r2SCAN predicts that a Ca<sub>2</sub>Ag(100) slab in I4/mmm (film 5.5 angstroms in thickness) has a mean nearest-neighbor separation of 3.134 Å, a slab thickness d between the centres of the outermost atoms of 3.603 Å and a shortest interatomic distance of 3.096 Å.

HISS predicts that a Co<sub>2</sub>AgAl(11-20) slab in P-6m2 (film 5.3 angstroms in thickness) has a workfunction of 4.01 eV.

SCAN+rVV10 predicts that Mg<sub>2</sub>Pt<sub>6</sub>B in P4/mmm has an electronic density of states near the Fermi level (within about 0.4 eV) of 0.488 states/eV per atom.

PET-OMAD-S (machine-learned potential) predicts that Sr<sub>2</sub>Au<sub>3</sub>Al in Pmm2 has a Hill-averaged shear modulus G<sub>H</sub> of 19.69 GPa, a Hill-averaged Young's modulus of 52.53 GPa, a Poisson's ratio ν<sub>H</sub> in the Hill approximation of 0.334, an aggregate compressional wave velocity V<sub>P</sub> of 2.980 km s⁻¹, a v<sub>t</sub> (polycrystal) of 1.488 km s⁻¹ and a Debye temperature from elastic wave velocities of 170.7 K.

r2SCAN gives La4Ni6Pt2SiGe7 in I-42m a formation energy from the elements of -0.79 eV atom⁻¹.

PBEsol+DMFT predicts that a Sc<sub>4</sub>TiIn<sub>5</sub>(110) slab in P4/mmm (film 4.4 angstroms in thickness) has a largest persistent d-electron local moment in the paramagnet of 0.895 Bohr magnetons, a largest equal-time local magnetic moment of any d shell of 1.829 Bohr magnetons and a quasiparticle mass enhancement 1/Z of 1.526.

GAM gives a Ca<sub>3</sub>PdCu(010) slab in P2<sub>1</sub>/m (film 8.3 angstroms in thickness) a workfunction of 2.91 eV.

HSE06 gives Ba substituting for Sr (BaSr) (8-fold site) in β-Sr<sub>2</sub>SiO<sub>4</sub> in P2<sub>1</sub>/c (1-in-8 replacement) a calculated widest DOS gap near the Fermi level E<sub>F</sub> of 6.141 eV and a calculated energy gap between occupied and unoccupied states of 6.141 eV.

r2SCAN predicts that a HfTeH<sub>2</sub>(11-20) slab in R3m (film 10.6 angstroms in thickness) has an E<sub>surf</sub> of 0.57 J/m^2.

BEEF-vdW gives a TaNbGe(001) slab in Pnma (film 12.7 angstroms in thickness) an electronic density of states near the Fermi level (within about 0.2 eV) of 0.589 states/eV per atom.

r2SCAN gives Au substituting for Ni (AuNi) in NiAgCu<sub>2</sub> in P4/mmm (1-in-8 replacement) a lattice parameter a of 2.738 Å, a c lattice constant of 6.865 Å, a doped-site bond distance d<sub>avg</sub>, averaged over the 12 nearest neighbours of 2.625 Å and a relative change in volume per atom of 1.956 %.

r²SCAN+rVV10 predicts that a Ca<sub>2</sub>HfPbO<sub>6</sub>(010) slab in P2<sub>1</sub>/c (film 5.8 angstroms in thickness) (remark: doubtful: it includes the strain energy of another functional's geometry) has an E<sub>surf</sub> of 1.42 J/m^2.

r²SCAN+D3(BJ)-ATM predicts that a BaSr<sub>2</sub>Pd<sub>2</sub>(110) slab in Cmc2<sub>1</sub> (film 13.2 angstroms in thickness) has a workfunction of 2.52 eV.

As measured, undoped SiC (8H, P63mc) has a band gap of 2.86 eV (indirect, exciton gap). r2SCAN gives Se substituting for C (site 4 of 4) in 8H-SiC in P63mc (3.12% Se) a calculated widest DOS gap near the Fermi level E<sub>F</sub> of 0.239 eV and a calculated energy gap between occupied and unoccupied states of 0.239 eV.

HSE06 predicts that a Co<sub>2</sub>Se<sub>3</sub>(0001) slab in R-3c (film 5.2 angstroms in thickness) has a maximum local spin moment of 2.276 Bohr magnetons.

HSE06 predicts that Au<sub>3</sub>GaAl<sub>2</sub> in P2<sub>1</sub>/m has an electronic density of states near the Fermi level (within about 0.4 eV) of 0.230 states/eV per atom.

rVV10 predicts that a neutral missing S atom (VS) (site 5 of 5) in Pt<sub>4</sub>S<sub>5</sub>Te<sub>3</sub> in Pm (pure-element reservoirs, 24-atom supercell) has a formation energy of 1.80 eV.

r2SCAN gives Cd substituting for Ga (CdGa) (next to 6 Co and 2 Fe) in FeCo<sub>5</sub>Ga<sub>6</sub> in C2/m (1-in-12 replacement) an electronic density of states near the Fermi level (within about 0.4 eV) of 0.426 states/eV per atom.

r2SCAN gives a neutral In self-interstitial (In<sub>i</sub>) in In<sub>7</sub>Te in Fm-3m (32-atom host supercell) an electronic density of states near the Fermi level (within about 0.4 eV) of 0.416 states/eV per atom.

HSE06 gives a Fr<sub>2</sub>RbNbTe<sub>4</sub>(100) slab in I-42m (film 9.2 angstroms in thickness) (remark: doubtful: the cells may differ in a second way, such as a distortion that only some of them made, so their differences needn't come from the stated change) an E<sub>vac</sub> − E<sub>CBM</sub> of 3.27 eV.

r2SCAN predicts that a RuBiAs(010) slab in P2<sub>1</sub>/c (film 9.7 angstroms in thickness) has an electronic density of states near the Fermi level (within about 0.2 eV) of 0.419 states/eV per atom.

HSE06 predicts that a MgScNi(101) slab in P4/mmm (film 9.1 angstroms in thickness) has a calculated electronic band gap of 0.00 eV.

MACE-MPA-0 (machine-learned potential) predicts that SnTeO5 in C2/c has a K<sub>0</sub> of 42 GPa.

HSE06 predicts that Hf substituting for Nb (HfNb) (next to 1 C and 5 N) in ZrNbCN in P4mm (25% Hf substitution) has an electronic density of states near the Fermi level (within about 0.4 eV) of 0.268 states/eV per atom.